DFT results

Calculations on Li2UAt6 in P-31m, No. 162 with r²SCAN+rVV10 yield a distance to the next valence band of its spin of 0.00 eV. With r²SCAN+rVV10, we obtain for KPdUSe3 in Cmcm a distance to the next valence band of its spin of 0.00 eV. With r²SCAN+U, we obtain for SrNiCo2F8 in P2/m, No. 10 a distance to the next valence band of its spin of 0.00 eV. With r²SCAN+U, we obtain for LiSrVF6 in P-31c, No. 163 a distance to the next valence band of its spin of 0.00 eV. Calculations on copper(II) selenate in Pnma, No. 62 with r2SCAN meta-GGA yield a distance to the next valence band of its spin of 0.00 eV. With r²SCAN+rVV10, we obtain for Sr2CuO2Br2 in I4/mmm a distance to the next valence band of its spin of 0.68 eV. With r²SCAN+U, we obtain for KMnInF6 in P-31c a distance to the next valence band of its spin of 0.00 eV and a distance to the valence top of the other spin of 2.93 eV. With r2SCAN meta-GGA, we obtain for Rb2KVH6 in Fm-3m, No. 225 a distance to the next valence band of its spin of 0.00 eV and a distance to the valence top of the other spin of 1.61 eV. Calculations on Ba2CrZrO6 in I4/mmm, No. 139 with r²SCAN+U yield a distance to the next valence band of its spin of 0.00 eV. Calculations on GdBi2O4Br in P4/mmm, No. 123 with r2SCAN meta-GGA yield a distance to the next valence band of its spin of 0.00 eV. Calculations on MgCoSi2O6 in C2/c with r²SCAN+U yield a distance to the next valence band of its spin of 0.03 eV. Calculations on AgCuF3 in P21/c with r2SCAN meta-GGA yield a distance to the next valence band of its spin of 0.00 eV. Calculations on Rb2MnSe2S in P-1, No. 2 with r²SCAN+rVV10 yield a distance to the next valence band of its spin of 0.02 eV. With r2SCAN meta-GGA, we obtain for Rb2CuCdF6 in P4/mmm, No. 123 a distance to the next valence band of its spin of 1.38 eV. Calculations on chromium(III) phosphate in Pnma, No. 62 with r²SCAN+U yield a distance to the next valence band of its spin of 0.00 eV. With r2SCAN meta-GGA, we obtain for CaCuO2 in P4/mmm, No. 123 a distance to the next valence band of its spin of 0.96 eV.